Simulation summary

one Rh adatom at the triangular-microfaceted B step of the Au(111) surface by r2SCAN+rVV10 (remark: the adatom is metastable, as it's lower once it enters or rearranges the surface; functionals disagree on its spin) => distance to the nearest Au atom (at the step's foot) 2.57 Å, Bader charge (at the step's foot) 0.19 e, magnitude of its Hirshfeld spin moment (at the step's foot) 1.08 μB